DFT-PBEsol run on NiPdSi4 (P4/mmm, no. 123) finished: transverse wave speed cT in a polycrystalline solid = 2.493 km/s, θD from the mean sound velocity = 344.7 K
DFT-PBEsol run on Cd2S3Sn (Immm, no. 71) finished: transverse wave speed cT in a polycrystalline solid = 2.348 km/s, θD from the mean sound velocity = 283.5 K
DFT-PBEsol run on Pb3MgSeTe3 (Amm2) finished: transverse wave speed cT in a polycrystalline solid = 1.665 km/s, θD from the mean sound velocity = 176.1 K
DFT-PBEsol run on CdMgSe3Zn (Cm, no. 8) finished: transverse wave speed cT in a polycrystalline solid = 1.961 km/s, θD from the mean sound velocity = 223.2 K
PET-OMat-S (machine-learned potential) run on Fe2Co2NiPt3 (Fmmm) finished: transverse wave speed cT in a polycrystalline solid = 2.688 km/s, θD from the mean sound velocity = 376.7 K
DFT-PBEsol run on NbPd (Pmma, no. 51) finished: transverse wave speed cT in a polycrystalline solid = 2.573 km/s, θD from the mean sound velocity = 343.5 K
SOGGA run on AlBGa2N4 (P-42m, no. 111) finished: transverse wave speed cT in a polycrystalline solid = 5.234 km/s, θD from the mean sound velocity = 816.1 K
PET-OMat-S (machine-learned potential) run on BrCl5Cs2Pb2 (Cm, no. 8) finished: transverse wave speed cT in a polycrystalline solid = 1.271 km/s, θD from the mean sound velocity = 127.7 K
DFT-HSE06 run on FeI4Li (I-4, no. 82) finished: transverse wave speed cT in a polycrystalline solid = 0.849 km/s, θD from the mean sound velocity = 79.83 K
DFT-PBEsol run on AgCsMgTe2 (Cmme, no. 67) finished: transverse wave speed cT in a polycrystalline solid = 1.236 km/s, θD from the mean sound velocity = 126.2 K
PET-OMat-S (machine-learned potential) run on AsCu2Ge4Sb5 (Cm, no. 8) finished: transverse wave speed cT in a polycrystalline solid = 1.912 km/s, θD from the mean sound velocity = 210.6 K
DFT-HSE06 run on Ba2Cd3MgSb4 (C222, no. 21) finished: transverse wave speed cT in a polycrystalline solid = 1.551 km/s, θD from the mean sound velocity = 164.7 K
DFT-PBEsol run on HfPd2Te6 (R-3) finished: transverse wave speed cT in a polycrystalline solid = 1.154 km/s, θD from the mean sound velocity = 130.9 K
DFT-r2SCAN run on Al5As2P2Sb (Imm2, no. 44) finished: transverse wave speed cT in a polycrystalline solid = 3.623 km/s, θD from the mean sound velocity = 421.1 K
PET-OMAD-S (machine-learned potential) run on Nb4AsP3 (C2) finished: transverse wave speed cT in a polycrystalline solid = 3.557 km/s, θD from the mean sound velocity = 468.4 K
DFT-PBEsol run on Be2SSe4TeZn4 (P1, no. 1) finished: transverse wave speed cT in a polycrystalline solid = 2.571 km/s, θD from the mean sound velocity = 310.6 K